Calculated properties

Q: What does r2SCAN meta-GGA give for Lu4Zn5Ge6 (space group Cmc21)?
A: The ρλ along the worst axis is 208 ×10⁻¹⁶ Ω m².

Q: What does r2SCAN meta-GGA give for the Gd-Pd-Sn compound GdPdSn (space group Pnma)?
A: The ρλ along the worst axis is 30.0 ×10⁻¹⁶ Ω m².

Q: What does r2SCAN meta-GGA give for the Ti-Rh-Ga compound Ti6RhGa (space group Amm2)?
A: The ρλ along the worst axis is 50.6 ×10⁻¹⁶ Ω m².

Task: estimate the r2SCAN meta-GGA result for Ca2Pd5P2 (calcium palladium phosphide) (space group P4/mmm).
Answer: ρλ along the worst axis 30.2 ×10⁻¹⁶ Ω m²

Q: What does r2SCAN meta-GGA give for the Sc-Pd-Ag compound ScPdAg (space group Cmcm)?
A: The ρλ along the worst axis is 47.2 ×10⁻¹⁶ Ω m².

Q: What does r2SCAN meta-GGA give for Zr4Sn2CN (space group P-3m1)?
A: The ρλ along the worst axis is 37.9 ×10⁻¹⁶ Ω m².

Task: estimate the r²SCAN+rVV10 result for RbPaPo3 (space group P63/mmc).
Answer: ρλ along the worst axis 498 ×10⁻¹⁶ Ω m²

Task: estimate the r2SCAN meta-GGA result for the Zr-Fe-Co compound Zr4FeCo3 (space group I4/mmm).
Answer: ρλ along the worst axis 13.3 ×10⁻¹⁶ Ω m² and transport spin polarization 47 %

Task: estimate the r²SCAN+rVV10 result for CaMnC (calcium manganese carbide) (space group P4/nmm).
Answer: ρλ along the worst axis 299 ×10⁻¹⁶ Ω m²

Q: What does r2SCAN meta-GGA give for Y3Co8Al (space group R3m)?
A: The ρλ along the worst axis is 18.0 ×10⁻¹⁶ Ω m² and the transport spin polarization is 38 %.

Task: estimate the r2SCAN meta-GGA result for the Y-Mg-Ni compound Y3Mg4Ni4 (space group Immm).
Answer: ρλ along the worst axis 26.0 ×10⁻¹⁶ Ω m²

Task: estimate the r2SCAN meta-GGA result for La3Ni3Si (space group C2/m).
Answer: ρλ along the worst axis 40.6 ×10⁻¹⁶ Ω m²

Task: estimate the r2SCAN meta-GGA result for Sc2ZnSi2 (scandium zinc silicide) (space group C2/m).
Answer: ρλ along the worst axis 29.7 ×10⁻¹⁶ Ω m²

Q: What does r2SCAN meta-GGA give for the La-Pd-Al compound La2Pd3Al9 (space group C2/c)?
A: The ρλ along the worst axis is 47.6 ×10⁻¹⁶ Ω m².

Task: estimate the r2SCAN meta-GGA result for ZrCuP (space group P-6m2).
Answer: ρλ along the worst axis 61.5 ×10⁻¹⁶ Ω m²

Task: estimate the r2SCAN meta-GGA result for the Ni-Ga-Al compound NiGa2Al6 (space group Immm).
Answer: ρλ along the worst axis 18.8 ×10⁻¹⁶ Ω m²

Q: What does r2SCAN meta-GGA give for MnFeSi (space group P3m1)?
A: The ρλ along the worst axis is 55.7 ×10⁻¹⁶ Ω m² and the transport spin polarization is 100 %.

Q: What does r2SCAN meta-GGA give for the Ho-In compound Ho3In5 (space group Cmcm)?
A: The ρλ along the worst axis is 30.0 ×10⁻¹⁶ Ω m².

Q: What does r2SCAN meta-GGA give for the Sc-Pd-Bi compound Sc6Pd5Bi (space group Immm)?
A: The ρλ along the worst axis is 19.7 ×10⁻¹⁶ Ω m².

Task: estimate the r2SCAN meta-GGA result for the Ca-Ir-In compound Ca4IrIn (space group P-1).
Answer: ρλ along the worst axis 52.4 ×10⁻¹⁶ Ω m²

Task: estimate the r2SCAN meta-GGA result for Li2Ni12P7 (space group P-6).
Answer: ρλ along the worst axis 26.6 ×10⁻¹⁶ Ω m²

Q: What does r2SCAN meta-GGA give for the Rh-Ir-Pt compound Rh5Ir4Pt (space group P4/mmm)?
A: The ρλ along the worst axis is 6.81 ×10⁻¹⁶ Ω m².

Task: estimate the r2SCAN meta-GGA result for Sc6Ge2TeS3 (space group C2/m).
Answer: ρλ along the worst axis 39.5 ×10⁻¹⁶ Ω m²

Task: estimate the r2SCAN meta-GGA result for Sr7Al4Ge9 (strontium aluminum germanide) (space group Fmm2).
Answer: ρλ along the worst axis 125 ×10⁻¹⁶ Ω m²